Computed values

CoPd5 [R32] by BLYP => density of states within about 0.2 eV of the Fermi energy 1.321 states/eV per atom, spin polarisation in the vicinity of the Fermi level -68.26 %, largest on-site spin moment 2.154 Bohr magnetons
AuAl [P21/m, monoclinic], uniaxial strain ε = +1% along [001] by HSE06 => density of states within about 0.2 eV of the Fermi energy 0.203 states/eV per atom